Calculated properties

With HSE06, we obtain for intermetallic MnCo5Zn2 (100) in No. 139 (8.0 Å thin film) (remark: doubtful) a work function of 4.3 eV. With r²SCAN+SOC, we obtain for the (0001) facet of triiron silicide (Fe3Si) in No. 194 (6.1 Å thin film) (remark: doubtful) a work function of 4.8 eV. With vdW-DF2, we obtain for intermetallic Pd2Cu2InSn (100) in No. 107 (7.5 Å thin film) a work function of 4.5 eV. With PBEsol, we obtain for intermetallic Sc2RuAl3 (10-10) in No. 194 (9.1 Å thin film) a work function of 3.6 eV. Calculations on a two-dimensional crystal of niobium selenide NbSe5 in No. 63 (3L) with rVV10 (remark: doubtful) yield a work function of 4.5 eV. Calculations on a (100)-oriented film of intermetallic Ir3Ni (about 8 Å thick, with platinum in place of the outermost iridium) with r2SCAN (remark: doubtful) yield a work function of 5.3 eV. With mTASK, we obtain for a two-dimensional crystal of tungsten rhenium selenide WReSe4 in No. 59 (3L) a work function of 3.9 eV. Calculations on a sheet of OsO2Cl2 with r2SCAN yield a work function of 7.3 eV. Calculations on B11 AuTi (100) in No. 129 (5.0 Å thin film) with HISS yield a work function of 3.7 eV. With HSE06, we obtain for a (100)-oriented film of intermetallic Rh4Ni5 (around 8 Å thick, {110} surface in the parent cubic setting) (remark: doubtful) a work function of 4.2 eV. With HSE06, we obtain for intermetallic Sr2ZnAl3 (010) in No. 8 (9.4 Å thin film) a work function of 3.4 eV. With PBEsol, we obtain for the (11-20) surface of CrIr2Pd in R-3m (6.7 Å film) a work function of 4.7 eV. Calculations on intermetallic Mn2FeGa (110) in No. 225 (8.2 Å thin film) with HSE06 (remark: doubtful) yield a work function of 4.3 eV. With HSE06, we obtain for CFe2Sc2Sn2 (010) in No. 12 (8.4 Å thin film) a work function of 3.9 eV. Calculations on Ba2PSb2Sc2 (100) in No. 139 (12.3 Å thin film) with HSE06 yield a work function of 2.7 eV. With r2SCAN, we obtain for the (100) surface of SrIr2Si2 in I4/mmm (12.3 Å film) a work function of 4.1 eV. Calculations on intermetallic NbRhAu (110) in No. 107 (11.9 Å thin film) with r²SCAN+SOC yield a work function of 4.9 eV. Calculations on the (001) surface of HoTiGe in P4/nmm (7.6 Å film) with PBEsol+SOC yield a work function of 2.8 eV. Calculations on intermetallic PtNi2CuAl2 (110) in No. 99 (8.2 Å thin film) with r²SCAN-L yield a work function of 4.9 eV. With HSE06, we obtain for NaCl-type thorium mononitride (001) (7.7 Å thin film) a work function of 2.1 eV. As measured, ThN (Fm-3m) has a work function of 3.1 eV. With r2SCAN, we obtain for the (100) surface of Co2Zn2Ga in P4/mbm (5.9 Å film) (remark: doubtful: this method may have relaxed the cell to another structure than the given one) a work function of 4.5 eV. Calculations on BrClCuO2Sr2 (100) in No. 107 (3.9 Å thin film) with r2SCAN (remark: doubtful) yield a work function of 5.1 eV. With LDA, we obtain for a (110)-oriented film of intermetallic CaYIr (about 7 Å thick, with magnesium in place of the outermost calcium) a work function of 3.7 eV. With HSE03, we obtain for a (001) film of TaPt2 (about 8 Å thick ({11-20} on the underlying hexagonal axes), with Al for the outermost Ta) (remark: doubtful: this k-mesh is coarse for a metal) a work function of 4.6 eV.